Calculated properties

Calculations on a neutral Ga-on-Al antisite (site 1 of 3) in GaAlN2 (space group Cm) (24-atom cell, from the pure elements) with DFT (PBEsol) yield a defect formation enthalpy ΔHf of 1.80 eV.

With WC, we obtain for a neutral Au vacancy in AuSn (space group Cmcm) (under -1.5% of biaxial strain in the (11-20) plane, 32-atom cell, Sn-rich) (remark: doubtful: it includes the strain energy of another functional's geometry) a defect formation enthalpy ΔHf of 0.05 eV.

With PBE+D3(BJ), we obtain for a neutral S vacancy (V_S) (next to 1 Hf and 2 Ta) in HfTaS₂Se₂ (space group Pm) (24-atom supercell, referenced to the pure elements) a defect formation enthalpy ΔHf of 3.24 eV.

Calculations on a neutral S vacancy (V_S) (next to 1 Al and 2 Ga) in GaAlS₃ (space group P1̄) (30-atom supercell, referenced to the pure elements) with PBE+D4 (remark: doubtful: it includes the strain energy of another functional's geometry) yield a defect formation enthalpy ΔHf of 2.28 eV.